Simulation summary

TlGaSSe (space group #156)
functional: rev-vdW-DF2
lowest optical phonon at the zone centre (negative if imaginary): 46.67 cm⁻¹

Sc₅Co₄Ge (space group #123)
functional: r²SCAN
lowest optical phonon at the zone centre (negative if imaginary): 68.71 cm⁻¹

Li2ZnSi (space group F-43m)
functional: vdW-DF-cx
lowest optical phonon at the zone centre (negative if imaginary): 191.5 cm⁻¹

Ru₇Ni (space group #47)
functional: MACE-MPA-0 (machine-learned potential)
lowest optical phonon at the zone centre (negative if imaginary): 76.09 cm⁻¹

beta-germanium(IV) sulfide
functional: rVV10
lowest optical phonon at the zone centre (negative if imaginary): 22.44 cm⁻¹

Pb₂CdSeTe₂ (space group #139)
functional: GGA-PBEsol
lowest optical phonon at the zone centre (negative if imaginary): -72.29 cm⁻¹

Ag₅FI₄ (space group #139)
functional: PET-MAD-S 1.6+D3(BJ) (machine-learned potential)
lowest optical phonon at the zone centre (negative if imaginary): -37.68 cm⁻¹

K2Au2HfTe4 (space group C222)
functional: PET-MAD-S 1.6 (machine-learned potential)
lowest optical phonon at the zone centre (negative if imaginary): 16.77 cm⁻¹

Mg₄Ir₄Ga₂SiGe (space group #107)
functional: PET-OMat-S (machine-learned potential)
lowest optical phonon at the zone centre (negative if imaginary): 61.98 cm⁻¹

vacancy-ordered double perovskite cesium hexabromotellurate (space group #225)
functional: GGA-PBEsol
lowest optical phonon at the zone centre (negative if imaginary): 28.59 cm⁻¹
mean electronic relative permittivity: 4.225
long-wavelength refractive index (mean over directions): 2.055
birefringence (extraordinary less ordinary index): 0.000

FeIr₆Cu (space group #123)
functional: GGA-PBEsol
lowest optical phonon at the zone centre (negative if imaginary): 86.08 cm⁻¹

MnAg₂Sn (space group #225)
functional: GGA-PBEsol
lowest optical phonon at the zone centre (negative if imaginary): 103.8 cm⁻¹

caesium iodate (CsIO₃) (space group #160), biaxial ε_∥ = -2.4%, (0001) plane
functional: GGA-PBEsol
lowest optical phonon at the zone centre (negative if imaginary): 82.76 cm⁻¹

Ge₃Pb₃C₄ (space group #160)
functional: SevenNet-l3i5 (machine-learned potential)
remark: doubtful: it relaxed to a cell whose proportions differ from the given one's by over 8%
lowest optical phonon at the zone centre (negative if imaginary): 14.02 cm⁻¹

EuLaPd₂As₂ (space group #164)
functional: PET-OMat-S (machine-learned potential)
lowest optical phonon at the zone centre (negative if imaginary): 61.87 cm⁻¹

NaCaLuF6 (space group P3)
functional: GGA-PBEsol
lowest optical phonon at the zone centre (negative if imaginary): 73.10 cm⁻¹